Al3 Ga2 N4 P1 (Imm2, no. 44) / PET-OMat-S (machine-learned potential) / Hill-averaged shear modulus G_H 87.66 GPa / polycrystalline Young's modulus (Hill) 218.9 GPa / highest zone-center phonon frequency of the computed cell 695.0 1/cm / alloy formation enthalpy from the Imm2 parent compounds Al5N4P and Ga5N4P -5.056 meV/atom / ν_VRH 0.249 / theoretical Vickers hardness (H_v, empirical model) 13.24 GPa
Au1 Ba1 Ga2 In1 (Imm2, no. 44) / MACE-MPA-0 (machine-learned potential) / Hill-averaged shear modulus G_H 21.28 GPa / polycrystalline Young's modulus (Hill) 55.18 GPa / ν_VRH 0.297 / aggregate compressional wave velocity V_P 3.082 km s⁻¹ / aggregate shear-wave velocity V_S 1.657 km s⁻¹ / Debye temperature (elastic) 187.8 K